DFT results

[HSE06 on r2SCAN geometries] amorphous InGaZnO4 of low density (5.24 g/cm³), O atom (bonded to 2 Ga and 1 Zn; 3.30 Å from the defect) at interstitial H (charge -1; as a hydroxyl; nearest metals In at 2.6 Å, Zn at 2.6 Å, Ga at 3.0 Å, Ga at 3.0 Å and Ga at 3.1 Å) (remark: such values missed their lab check; a learned potential made the glass; metals trap two of the electrons, and in HSE06 such forms are almost never as stable as charge +1; the sign means little, as η is near 1): ¹⁷O quadrupolar coupling constant C_Q = 4.12 MHz